First-principles data

formula  space group  case  method  remark  result
hexagonal SiC  P6<sub>3</sub>mc  4H, uniaxial tensile stress along [10-10]  DFT (PBEsol)  -  tensile Cauchy stress σ at a strain of 15% 50.7 GPa; tensile Cauchy stress σ at a strain of 17.5% 52.9 GPa; tensile Cauchy stress σ at a strain of 20% 52.0 GPa; tensile Cauchy stress σ at a strain of 22.5% 44.8 GPa
cubic CoSi<sub>2</sub>  Fm-3m  fluorite phase, relaxed tensile test along [100], constant confining pressure of 8 GPa, σ and ε referenced to the hydrostatically compressed crystal  RPBE  past the first instability in r2SCAN  tensile Cauchy stress σ at a strain of 15% 14.8 GPa; tensile Cauchy stress σ at a strain of 17.5% 16.8 GPa; tensile Cauchy stress σ at a strain of 20% 19.2 GPa; tensile Cauchy stress σ at a strain of 22.5% 22.0 GPa; tensile Cauchy stress σ at a strain of 25% 24.9 GPa; tensile Cauchy stress σ at a strain of 27.5% 27.6 GPa
cubic C  Fd-3m  constant hydrostatic P = 4 GPa, tension ∥ [111], other σ<sub>ij</sub> relaxed, σ and ε referenced to the state under P alone  r2SCAN meta-GGA  -  tensile Cauchy stress σ at a strain of 1% 12.2 GPa; tensile Cauchy stress σ at a strain of 2.5% 29.1 GPa; tensile Cauchy stress σ at a strain of 5% 53.0 GPa; tensile Cauchy stress σ at a strain of 7.5% 71.6 GPa; tensile Cauchy stress σ at a strain of 10% 84.5 GPa; tensile Cauchy stress σ at a strain of 12.5% 90.4 GPa
tetragonal MoSi<sub>2</sub>  I4/mmm  C11b crystal, stretched in the [001] direction, cell otherwise free to relax  DFT (PBEsol)  past the first instability in r2SCAN  tensile Cauchy stress σ at a strain of 10% 30.3 GPa; tensile Cauchy stress σ at a strain of 12.5% 33.6 GPa; tensile Cauchy stress σ at a strain of 15% 35.5 GPa; tensile Cauchy stress σ at a strain of 17.5% 36.4 GPa; tensile Cauchy stress σ at a strain of 20% 36.2 GPa; tensile Cauchy stress σ at a strain of 22.5% 35.4 GPa
cubic Cu  Fm-3m  constant hydrostatic P = 8 GPa, tension ∥ [111], other σ<sub>ij</sub> relaxed, σ and ε referenced to the state under P alone  DFT (PBEsol)  past the first instability in r2SCAN  tensile Cauchy stress σ at a strain of 27.5% 33.1 GPa; tensile Cauchy stress σ at a strain of 30% 32.6 GPa; tensile Cauchy stress σ at a strain of 32.5% 31.4 GPa
Ge  Fd-3m  in tension along [110], other stresses relaxed  DFT (PBEsol)  -  tensile Cauchy stress σ at a strain of 1% 1.17 GPa; tensile Cauchy stress σ at a strain of 2.5% 2.80 GPa; tensile Cauchy stress σ at a strain of 5% 5.20 GPa; tensile Cauchy stress σ at a strain of 7.5% 7.14 GPa; tensile Cauchy stress σ at a strain of 10% 8.62 GPa; tensile Cauchy stress σ at a strain of 12.5% 9.74 GPa
cubic Ir  Fm-3m  constant hydrostatic P = 4 GPa, tension ∥ [111], other σ<sub>ij</sub> relaxed, σ and ε referenced to the state under P alone  RPBE  -  tensile Cauchy stress σ at a strain of 1% 6.01 GPa; tensile Cauchy stress σ at a strain of 2.5% 14.2 GPa; tensile Cauchy stress σ at a strain of 5% 25.7 GPa; tensile Cauchy stress σ at a strain of 7.5% 34.8 GPa
Si  Fd-3m  ordered alloy with Bi on 1 of 16 Si sites, neutral Si<sub>15</sub>Bi supercell, space group F-43m, uniaxial tension along [111], all other stress components relaxed  r2SCAN meta-GGA  -  tensile Cauchy stress σ at a strain of 1% 1.34 GPa; tensile Cauchy stress σ at a strain of 2.5% 3.37 GPa; tensile Cauchy stress σ at a strain of 5% 6.92 GPa; tensile Cauchy stress σ at a strain of 7.5% 10.3 GPa; tensile Cauchy stress σ at a strain of 10% 13.2 GPa; tensile Cauchy stress σ at a strain of 12.5% 15.0 GPa
GaN  P63mc  ordered alloy with Sc on 1 of 6 Ga sites, wurtzite structure, neutral Ga5ScN6 cell of symmetry P31m, in tension along [0001], other stresses relaxed  DFT (PBEsol)  -  tensile Cauchy stress σ at a strain of 1% 2.50 GPa; tensile Cauchy stress σ at a strain of 2.5% 6.38 GPa; tensile Cauchy stress σ at a strain of 5% 12.8 GPa; tensile Cauchy stress σ at a strain of 7.5% 18.9 GPa; tensile Cauchy stress σ at a strain of 10% 24.3 GPa; tensile Cauchy stress σ at a strain of 12.5% 28.4 GPa
NiAl  Pm-3m  in tension along [100], other stresses relaxed  r2SCAN meta-GGA  -  tensile Cauchy stress σ at a strain of 30% 19.9 GPa; tensile Cauchy stress σ at a strain of 32.5% 23.3 GPa; tensile Cauchy stress σ at a strain of 35% 26.8 GPa; tensile Cauchy stress σ at a strain of 37.5% 30.0 GPa
rhombohedral LiTaO<sub>3</sub>  R3c  LiNbO<sub>3</sub>-type phase, stretched in the [10-10] direction under uniaxial stress conditions  r2SCAN meta-GGA  -  tensile Cauchy stress σ at a strain of 10% 13.2 GPa
orthorhombic NiSi  Pnma  MnP prototype, b < a < c setting, [001] tensile loading, other stresses relaxed to zero  RPBE  not well converged with the k-mesh, so an early peak may not be real  tensile Cauchy stress σ at a strain of 14.4% 13.3 GPa; tensile Cauchy stress σ at a strain of 15% 13.3 GPa; tensile Cauchy stress σ at a strain of 15.6% 13.1 GPa; tensile Cauchy stress σ at a strain of 16.2% 12.8 GPa; tensile Cauchy stress σ at a strain of 17.5% 10.3 GPa
hexagonal AlN  P6<sub>3</sub>mc  B4 structure, uniaxial strain ε<sub>zz</sub> with z ⊥ (11-20), ε<sub>xx</sub> = ε<sub>yy</sub> = 0  DFT (PBEsol)  -  tensile Cauchy stress σ at a strain of 18% 43.3 GPa; tensile Cauchy stress σ at a strain of 21% 46.0 GPa
Ta  Im-3m  in tension along [210], other stresses relaxed  DFT (PBEsol)  -  tensile Cauchy stress σ at a strain of 1% 1.76 GPa; tensile Cauchy stress σ at a strain of 2.5% 4.26 GPa; tensile Cauchy stress σ at a strain of 5% 8.26 GPa; tensile Cauchy stress σ at a strain of 7.5% 11.2 GPa; tensile Cauchy stress σ at a strain of 10% 13.2 GPa; tensile Cauchy stress σ at a strain of 12.5% 15.5 GPa
AlAs  F-43m  in tension along [100], other stresses relaxed  RPBE  -  tensile Cauchy stress σ at a strain of 30% 20.8 GPa; tensile Cauchy stress σ at a strain of 32.5% 21.1 GPa; tensile Cauchy stress σ at a strain of 35% 20.9 GPa; tensile Cauchy stress σ at a strain of 37.5% 19.6 GPa
hexagonal Si<sub>3</sub>N<sub>4</sub>  P6<sub>3</sub>/m  β-Si<sub>3</sub>N<sub>4</sub> structure, uniaxial strain perpendicular to (0001), in-plane lattice parameters fixed  RPBE  -  tensile Cauchy stress σ at a strain of 18% 50.5 GPa; tensile Cauchy stress σ at a strain of 21% 52.8 GPa; tensile Cauchy stress σ at a strain of 24% 53.8 GPa; tensile Cauchy stress σ at a strain of 27% 54.1 GPa; tensile Cauchy stress σ at a strain of 30% 53.7 GPa; tensile Cauchy stress σ at a strain of 33% 52.7 GPa